First-principles data

HfZrSbAs (P-6m2, #187) | rev-vdW-DF2 (remark: doubtful: it includes the strain energy of another functional's geometry) | E_form: -0.90 eV atom⁻¹
Mg₃Ga (Pm-3m, #221) | DFT-PBEsol | V/N: 20.1 Å³/atom
CsRbCdHgSb₂ (P3m1, #156), In_{Hg}, 1 out of 4 | SCAN+rVV10 (remark: doubtful: the moment doesn't fit the electron count, so bands are partly filled on this k-mesh) | cell spin magnetic moment: 0.556 μB | largest local spin magnetic moment μ_spin: 0.080 μB
SrMg₂Rh(11-20) slab (R3m, #160), 9.2-Å-thick slab | HISS | calculated Eg: 0.00 eV
InAlAsSb (P3m1, #156), Pb_{In} (next to 1 As and 3 Sb), 1 out of 8 | DFT-r2SCAN | unit-cell parameter a: 4.329 Å | c lattice constant: 14.37 Å | average distance from the dopant site to its 4 nearest neighbors: 2.864 Å | atomic volume change ΔΩ/Ω0: 1.158 %
HfAsP (P4/nmm), (100) surface, 14.3 Å film | DFT-HSE06 (remark: doubtful: it includes the strain energy of another functional's geometry) | surface energy: 1.46 J/m^2
Ba₂AuO₂I (R-3m, #166) | DFT-r2SCAN | unit-cell parameter a: 4.381 Å | c lattice constant: 31.24 Å
HfTa₃C₄ (Cmmm, #65), V_{Hf}[0], 32-site supercell | DFT-HSE06 | density of states within about 0.4 eV of the Fermi energy: 0.196 states/eV per atom
Mg₃PtPd₂Zn₃ (P-62m, #189), V_{Mg}[0], 27-site supercell | DFT-r2SCAN | average nearest-neighbor outward relaxation at the defect site: -0.088 Å | maximum host-atom displacement: 0.198 Å
Fe5Co4Ge (C2/m), (100) surface, 11.5 Å film | DFT-PBEsol | surface energy: 3.07 J/m^2
Ga₅N₄As (R3m, #160) | N12 | density of states within about 0.4 eV of the Fermi energy: 0.094 states/eV per atom
CuAl₅(101) slab (P4/mmm, #123), 13.6-Å-thick slab | vdW-DF3-opt2 | workfunction: 4.16 eV
Pd8Zn3P2 (Cmmm) | DFT-r2SCAN | E_form: -0.47 eV atom⁻¹
Ag₁₂InAu₃ (Im-3m, #229) | DFT-PBEsol | density of states within about 0.4 eV of the Fermi energy: 0.256 states/eV per atom | ΔE_mix vs. Pm-3m Ag₃In and Pm-3m Ag₃Au: -3.637 meV atom⁻¹
Sc₅Ge₃ (P6₃/mcm, #193), Nb_{Sc} (8-fold site), with 5% niobium | DFT-PBEsol | density of states within about 0.4 eV of the Fermi energy: 0.709 states/eV per atom
MnFeSi(10-10) slab (P-62m, #189), 16.4-Å-thick slab | HSEsol | density of states within about 0.2 eV of the Fermi energy: 0.278 states/eV per atom | spin polarization around the Fermi energy: -32.77 % | largest local spin magnetic moment μ_spin: 3.833 μB